First-principles data

Formula	Symmetry	Case	Functional	Result
TiGaAl	I41/amd	Mn substituting for Ti, 1 in 8	HISS	D(E) averaged from about 0.4 eV below to about 0.4 eV above EF 0.286 states/eV per atom; spin polarisation near the Fermi level -0.93 %; net μ_spin per cell 3.817 μB; largest atomic spin magnetic moment 4.123 μB
Al1 Ge1 Pt4 Sc2	Amm2	-	r²SCAN	a-axis lattice constant 7.172 Å; unit cell dimension b 3.528 Å; c lattice constant 10.44 Å